Simulation summary

| formula | space group | case | method | remark | result |
|---|---|---|---|---|---|
| tetragonal VPO5 | No. 129 | free-standing 2D crystal, 2 ML | r2SCAN | - | hole eff. mass (directional harmonic avg.) 1.559 m_e |
| rhombohedral TlInB2O6 | No. 148 | - | mBJ | - | hole eff. mass (directional harmonic avg.) 1.706 m_e |
| β-Si3N4 | P63/m | - | HSE06 | - | hole eff. mass (directional harmonic avg.) 0.958 m_e |
| monoclinic Cd3Zn2S3Te2 | No. 8 | - | r2SCAN | doubtful | hole eff. mass (directional harmonic avg.) 0.311 m_e |
| Ba3SrCu2As2O2 | Pm | - | PBEsol | - | hole eff. mass (directional harmonic avg.) 0.334 m_e; G_Hill 29.91 GPa; aggregate Young's modulus Y (VRH) 75.90 GPa; ω_max(Γ) of the simulation cell 413.7 cm-1; mixing energy relative to Ba2CuAsO and Sr2CuAsO in the P21/m structure 13.08 meV/atom; ν (Hill average) 0.269 |
| orthorhombic Al5InP2As3Sb | No. 25 | - | PBEsol | - | hole eff. mass (directional harmonic avg.) 0.282 m_e; G_Hill 36.81 GPa; aggregate Young's modulus Y (VRH) 93.93 GPa; ω_max(Γ) of the simulation cell 424.7 cm-1; mixing energy relative to In6P2As3Sb and Al6P2As3Sb in the Pmm2 structure 9.661 meV/atom; ν (Hill average) 0.276 |
| monoclinic CaTlBr3 | No. 11 | - | rVV10 | - | hole eff. mass (directional harmonic avg.) 0.859 m_e |
| monoclinic RbLiH2Br2Cl2 | No. 5 | - | AM05 | doubtful | hole eff. mass (directional harmonic avg.) 1.645 m_e |
| trigonal Mg2CdZn3S6 | No. 157 | - | PBEsol | - | hole eff. mass (directional harmonic avg.) 0.509 m_e; G_Hill 23.31 GPa; aggregate Young's modulus Y (VRH) 62.67 GPa; ω_max(Γ) of the simulation cell 378.4 cm-1; mixing energy relative to MgZnS2 and CdZnS2 in the P3m1 structure -1.526 meV/atom; ν (Hill average) 0.344 |
| monoclinic Ga3Al2P4Sb | No. 8 | - | r2SCAN | doubtful | hole eff. mass (directional harmonic avg.) 0.298 m_e |
| monoclinic InGa3Se3S | No. 6 | - | LDA | - | hole eff. mass (directional harmonic avg.) 0.219 m_e |
| monoclinic MgGa2Se2Te2 | No. 5 | - | LDA | - | hole eff. mass (directional harmonic avg.) 0.250 m_e |
| SrPb2Te3 | C2/m | - | PBEsol | - | hole eff. mass (directional harmonic avg.) 0.165 m_e |
| 1T-HfS2 | P-3m1 | sheet, 1 layer | rev-vdW-DF2 | - | hole eff. mass (directional harmonic avg.) 0.251 m_e |
| CdZn2Te3 | Imm2 | - | r2SCAN+D4 | - | hole eff. mass (directional harmonic avg.) 0.254 m_e |
| alpha-ZrNCl | No. 59 | free-standing 2D crystal, 2 ML | LDA | - | hole eff. mass (directional harmonic avg.) 0.451 m_e |
| trigonal LiLaAg2P2 | No. 164 | - | mTASK | - | hole eff. mass (directional harmonic avg.) 0.224 m_e |
| CdHg2S3 | Imm2 | - | MS-B86bl | doubtful: the gap is so narrow that the bands may be inverted | hole eff. mass (directional harmonic avg.) 0.093 m_e |
| tetragonal Al2GeTe | No. 122 | - | MS-PBEl | - | hole eff. mass (directional harmonic avg.) 0.237 m_e |
| monoclinic Bi2OS2 | No. 12 | - | r2SCAN+rVV10 | doubtful | hole eff. mass (directional harmonic avg.) 0.860 m_e |
| orthorhombic Sr2SnP2 | No. 36 | - | LAK | - | hole eff. mass (directional harmonic avg.) 0.449 m_e |
| Al4Te4BrClI2 | P1 | - | r2SCAN+D3(BJ) | - | hole eff. mass (directional harmonic avg.) 0.660 m_e; mixing energy relative to Al2Te2ClI and Al2Te2BrI in the Cm structure 0.344 meV/atom |
| rhombohedral ordered Sn2.5Ge0.5N4 | No. 166 | - | PBEsol | - | hole eff. mass (directional harmonic avg.) 0.790 m_e; G_Hill 102.0 GPa; aggregate Young's modulus Y (VRH) 257.7 GPa; ω_max(Γ) of the simulation cell 740.9 cm-1; mixing energy relative to Ge3N4 and Sn3N4 in the Fd-3m structure 32.91 meV/atom; ν (Hill average) 0.264 |
| Cu2HfSe2S | P21/m | - | optB88-vdW | - | hole eff. mass (directional harmonic avg.) 0.392 m_e |
| orthorhombic K4Ag2Au2SeS3 | No. 44 | - | r2SCAN | - | hole eff. mass (directional harmonic avg.) 0.252 m_e; G_Hill 19.31 GPa; aggregate Young's modulus Y (VRH) 48.63 GPa; mixing energy relative to K2AgAuS2 and K2AgAuSe2 in the P-6m2 structure 2.908 meV/atom; ν (Hill average) 0.259; polycrystalline longitudinal sound velocity 3.411 km s⁻¹ |
| monoclinic Cu2C2N2SeS | No. 6 | - | HSE06 | - | hole eff. mass (directional harmonic avg.) 0.606 m_e |
| triclinic C14N2H6SeS | No. 1 | - | optB88-vdW | doubtful | hole eff. mass (directional harmonic avg.) 0.529 m_e |
| Ca2MgV2O8 | R-3m | - | r2SCAN | doubtful | hole eff. mass (directional harmonic avg.) 1.829 m_e |
| Mg2Zn4S5Te | Cm | - | r2SCAN | - | hole eff. mass (directional harmonic avg.) 0.404 m_e |
| monoclinic KGeF3 | No. 11 | - | r2SCAN | doubtful | hole eff. mass (directional harmonic avg.) 3.316 m_e |
| monoclinic Cd4Zn6Se3STe6 | No. 8 | - | r2SCAN | - | hole eff. mass (directional harmonic avg.) 0.288 m_e; mixing energy relative to Cd2Zn3S2Te3 and Cd2Zn3Se2Te3 in the R3m structure 5.606 meV/atom |
| Mo5S3Se7 | Cm | sheet, 1 layer | r2SCAN+D3(BJ) | - | hole eff. mass (directional harmonic avg.) 0.594 m_e |